Simulation summary

We ran DFT-PBEsol on the point defect Ni_Co (site 4 of 4) in tetragonal TiTa2Co9 in P4/mmm, #123 (doped with 5.56% nickel) and found that its lattice constant a is 3.575 Å, its lattice constant c is 10.66 Å, its mean distance from the doped site to its 12 nearest neighbours is 2.504 Å and its change in volume per atom is 0.106 %.
We ran DFT-PBEsol on a neutral P vacancy in Al3GaP4 in P-43m (32-atom cell, from the pure elements) (remark: doubtful) and found that its defect formation energy is 3.98 eV.
When tetragonal Pb2HfTiO6 in I4/m, #87 is calculated with LDA+U (remark: doubtful), the hole mass (harmonic mean over directions) is 0.670 m_e.
When monoclinic HfVS4 in Pc, #7 is calculated with DFT-PBEsol, the lattice constant a is 5.840 Å, the lattice constant b is 6.095 Å, the lattice constant c is 5.855 Å, the density is 5.700 g/cm³, the mean distance to the nearest neighbour is 2.389 Å and the β of the conventional cell is 90.65 °.